First-principles data

SiH3CH3 adsorbed on a silicon-terminated NbSi2(10-12) slab precovered with 9.1 chlorine atoms per nm², surface cell area 1.53 nm² | rev-vdW-DF2 (remark: the surface itself rearranges; an adsorbed state may be short-lived; the layer has a lower arrangement that the search missed; the search may have missed a lower arrangement of the layer; may include a further rebuilding of the surface) | C–H bond length in the adsorbate: 1.10 Å | C–Si bond length in the adsorbate: 1.88 Å | longest intra-adsorbate Si-H bond length: 1.50 Å